Computed values

r²SCAN+rVV10 run on a single Zr adatom on monolayer 1T-ZrS2 (remark: may depend on the cell and k-mesh) finished: nearest-neighbor S distance at the saddle point of the minimum-barrier hop = 2.39 Å, perpendicular height at the transition state for the most favourable hop, referenced to the clean surface's highest atom = 0.93 Å, Bader charge at the saddle point of the lowest-barrier hop = 1.50 e, Hirshfeld spin moment (absolute value) of the diffusing adatom at the top of the lowest hopping barrier = 0.20 Bohr magnetons